With SCAN+rVV10, we obtain for ordered RhSbSe<sub>0.25</sub>S<sub>0.75</sub> [R3, No. 146] (biaxially strained by +3% in the (0001) plane) a theoretical bandgap energy of 0.78 eV. Calculations on TaMoRuCo4Rh [#38] with r2SCAN yield a density of electronic states g(E) within roughly 0.2 eV on either side of the Fermi level of 0.720 states/eV per atom. With LDA, we obtain for Cu<sub>5</sub>Zn<sub>4</sub>In intermetallic [P4/mmm, No. 123] a density of electronic states g(E) within roughly 0.2 eV on either side of the Fermi level of 0.224 states/eV per atom. With LDA, we obtain for V2GaB [P63/mmc] a density of electronic states g(E) within roughly 0.2 eV on either side of the Fermi level of 0.367 states/eV per atom.